Computed values

- cesium copper cadmium chloride Cs3CuCd2Cl9 (P-3m1, #164): r2SCAN+rVV10 volume 26.7 Å³ per atom
- K5HBr4 (I4/mmm, #139): r2SCAN+rVV10 shifted to the HSE06 gap refractive index at long wavelengths 1.61, electronic permittivity 2.58, refractive index at 589 nm 1.63, birefringence at long wavelengths 0.005, birefringence at 589 nm 0.007, Abbe number 30
- CuUCl5 (C2/c): r2SCAN+U formation energy -1.64 eV per atom
- Pr-Cu-Cd compound Pr2Cu2Cd (C2/m, #12): DFT-r2SCAN width of hyperbolic range 0.00 eV, mean interband ε2 from 800 to 2500 nm 42
- Al3AuPtNiZr3 (P-6, #174): DFT-r2SCAN quadrupole coupling size (Ni) 9.80 MHz, highest NQR line (Ni) 4.90 MHz, field gradient Vzz (Al) 0.98 ×10²¹ V/m², field gradient's asymmetry (Al) 0.21, quadrupole coupling size (Al) 3.48 MHz, highest NQR line (Al) 1.03 MHz
- sodium strontium plutonium oxide Na2Sr3PuO6 (C2/m, #12): DFT-r2SCAN nearest neighbours (Pu–O) 2.27 Å, nearest neighbours (Sr–O) 2.46 Å, nearest neighbours (Na–O) 2.54 Å
- Ca-Cu-Zn compound Ca2Cu2Zn (Immm, #71): DFT-r2SCAN permittivity at 633 nm (ε1) -12, permittivity at 633 nm (ε2) 8.3
- LaMn2P2 (I4/mmm): DFT-r2SCAN mean Bader charge (La) 1.52 e, mean Bader charge (Mn) 0.73 e, mean Bader charge (P) -1.49 e
- copper titanium sulfide Cu3Ti8S16 (C2/m, #12): DFT-r2SCAN mean Bader basin volume (Cu) 11.0 Å³, mean Bader basin volume (Ti) 8.9 Å³, mean Bader basin volume (S) 23.0 Å³
- tantalum niobium tin arsenide Ta2Nb10Sn3As (Pmmm, #47): DFT-r2SCAN shear modulus 54.9 GPa, Young's modulus 149 GPa, Poisson ratio 0.36, density 9.82 g/cm³, hydrostatic bulk modulus 177 GPa, universal anisotropy index 0.33
- Sc-Cu-In compound Sc4CuIn3 (P4/mmm, #123): DFT-r2SCAN mean Bader charge (Sc) 1.35 e, mean Bader charge (Cu) -1.58 e, mean Bader charge (In) -1.27 e
- SrGeOSe2 (P212121, #19): DFT-r2SCAN bulk modulus 25 GPa